{"formula": "chalcopyrite AgInS2", "sg": "I-42d", "xc": "r2SCAN", "formation energy from the elements [eV/atom]": -0.58}
{"formula": "Sb₂TcZr₆", "sg": "No. 189", "xc": "PBEsol", "phonon-limited resistivity along the most conductive direction at 300 K [μΩ-cm]": 69.70, "ρ_max/ρ_min over crystal directions": 5.26, "resistivity due to phonon scattering at 77 K, calculated with Ziman's formula [μΩ-cm]": 28.16, "temperature coefficient of the phonon-limited resistivity at 300 K [% per K]": 0.351, "Drude scattering time τ at 300 K [fs]": 4.5, "ħω_p (PBEsol) [eV]": 2.68}
{"formula": "Cd2ZnGe3O9", "sg": "P-3", "xc": "r2SCAN, averaged at 300 K", "avg. mh* [m₀]": 4.99}
{"formula": "MgPtSn", "sg": "F-43m", "case": "wavelength: 633, thickness: 10", "xc": "PBE", "CIELAB b*": 47, "metric chroma (C*)": 47, "solar absorptance αs (flat surface) [%]": 28, "VLT of a 10 nm film [%]": 65, "width of the spectral range with hyperbolic behavior [eV]": 0.00}
{"formula": "BaS₃Si", "sg": "No. 2", "xc": "r2SCAN", "formation energy from the elements [eV/atom]": -1.55}
{"formula": "HPdPt₂Rh", "sg": "No. 160", "xc": "r2SCAN", "cell volume per atom [Å³/atom]": 12.4}
{"formula": "Pd₅PrZn₂", "sg": "No. 139", "xc": "PBEsol", "remark": "4f moments left out", "net magnetic moment μ [μB/atom]": 0.00}
{"formula": "Rh₇Zr₁₁", "sg": "No. 1", "xc": "r2SCAN", "crystallographic density Dx [g/cm³]": 8.29, "crystal binding energy relative to isolated atoms [eV/atom]": 6.21, "density of states at the Fermi level [per eV per atom]": 0.882}
{"formula": "RbLi4Sb4", "sg": "Immm", "xc": "r2SCAN+rVV10", "computed band gap Eg [eV]": 0.00}
{"formula": "perovskite BiO₃Rh", "xc": "r2SCAN", "cell volume per atom [Å³/atom]": 12.2}
{"formula": "Sr2WRe2O12", "sg": "Pba2", "xc": "HSE06", "computed band gap Eg [eV]": 4.00}
{"formula": "tolovkite (IrSSb)", "sg": "No. 198", "xc": "r2SCAN", "crystallographic density Dx [g/cm³]": 10.25, "energy relative to competing phases [meV atom⁻¹]": -109, "crystal binding energy relative to isolated atoms [eV/atom]": 4.77, "experiment": "density 10.5 g/cm³ (tolovkite, calculated from X-ray cell)"}
{"formula": "KCu2S2", "sg": "Pnnm", "xc": "rev-vdW-DF2", "formation energy from the elements [eV/atom]": -0.60}
{"formula": "ZrHg2", "sg": "I4/mmm", "xc": "r2SCAN+rVV10", "net magnetic moment μ [μB/atom]": 0.00}
{"formula": "Mn2FeCoNi", "sg": "Cmmm", "xc": "r2SCAN", "crystallographic density Dx [g/cm³]": 7.61, "crystal binding energy relative to isolated atoms [eV/atom]": 4.26, "density of states at the Fermi level [per eV per atom]": 0.50}
{"formula": "Na₂O₄TlY", "sg": "No. 10", "xc": "r2SCAN", "crystallographic density Dx [g/cm³]": 6.15, "energy relative to competing phases [meV atom⁻¹]": 24, "crystal binding energy relative to isolated atoms [eV/atom]": 4.57}